PBEsol predicts that LaYPt2B2N2 (space group P4mm) has an electronic density of states near the Fermi level (within about 0.2 eV) of 0.277 states/eV per atom, an isotropic shear modulus μ (Hill approximation) of 98.29 GPa, an isotropic Young's modulus in the Voigt–Reuss–Hill (VRH) scheme of 252.5 GPa, an elastic constant C11 of 282.7 GPa, an elastic constant C12 of 169.1 GPa and an elastic constant C13 of 113.1 GPa. PBEsol predicts that TiTa2Cr (space group P4/mmm, #123) has an electronic density of states near the Fermi level (within about 0.2 eV) of 1.513 states/eV per atom and a ⟨v_F⟩ of 3.454 10⁵ m/s. r2SCAN predicts that MgCdHgMnO4 (space group Cm, #8) (with the lattice vectors of MgCdHgZnO4) has an electronic density of states near the Fermi level (within about 0.2 eV) of 0.137 states/eV per atom, a near-E_F spin polarization of 57.07 % and a maximum spin magnetic moment on a single atom of 3.931 μ_B. HSE06 gives V7Ge (space group Pm-3) an electronic density of states near the Fermi level (within about 0.2 eV) of 0.565 states/eV per atom. LDA gives Hf4IrAu (space group P4/mmm, #123) (uniaxially strained by +3% along [001], zero transverse strain) an electronic density of states near the Fermi level (within about 0.2 eV) of 0.528 states/eV per atom, an energy difference ΔE with respect to the unstrained lattice of 10.42 meV atom⁻¹ and a σ (uniaxial, tension positive) of 5.956 GPa. LDA predicts that Ba2SrCd2 (space group P-3m1) (on the lattice of Ba2SrIn2) has an electronic density of states near the Fermi level (within about 0.2 eV) of 0.947 states/eV per atom. WC gives Ca2Cu3 (space group P-3m1, #164) an electronic density of states near the Fermi level (within about 0.2 eV) of 0.539 states/eV per atom. OFR2 gives BaZnGe (space group P63/mmc, #194) an electronic density of states near the Fermi level (within about 0.2 eV) of 0.232 states/eV per atom. r2SCAN+rVV10 gives Mg3Rh2Ni (space group Cmmm, #65) an electronic density of states near the Fermi level (within about 0.2 eV) of 0.441 states/eV per atom. HSE06 gives LaPdGeO (space group P4/nmm) an electronic density of states near the Fermi level (within about 0.2 eV) of 0.197 states/eV per atom. r2SCAN gives ZrPt2Se3Te3 (space group P3m1) an electronic density of states near the Fermi level (within about 0.2 eV) of 0.203 states/eV per atom. HSE06 gives NaO3 (space group P21, #4) (remark: doubtful: it relaxed to a cell whose proportions differ from the given one's by over 8%) an electronic density of states near the Fermi level (within about 0.2 eV) of 0.504 states/eV per atom. HSEsol predicts that Ti2CuGe (space group P4/mmm, #123) ((001) in-plane biaxial strain of +1%, no out-of-plane cell relaxation) has an electronic density of states near the Fermi level (within about 0.2 eV) of 0.685 states/eV per atom, a ⟨v_F⟩ of 3.390 10⁵ m/s, an energy difference ΔE with respect to the unstrained lattice of 2.889 meV atom⁻¹ and an average in-plane stress (σ_xx + σ_yy)/2 (tensile > 0) of 3.075 GPa. r2SCAN+SOC gives CaAl2GaSi (space group I4mm, #107) an electronic density of states near the Fermi level (within about 0.2 eV) of 0.416 states/eV per atom. SCAN gives Sn2S3 (space group C2/m, #12) an electronic density of states near the Fermi level (within about 0.2 eV) of 0.221 states/eV per atom. HSE06 predicts that CaCo2SiSb (space group I4mm, #107) (ε_biax = +2.4% in the (001) plane) has an electronic density of states near the Fermi level (within about 0.2 eV) of 0.234 states/eV per atom, an energy difference ΔE with respect to the unstrained lattice of 12.38 meV atom⁻¹ and an average in-plane stress (σ_xx + σ_yy)/2 (tensile > 0) of 4.777 GPa.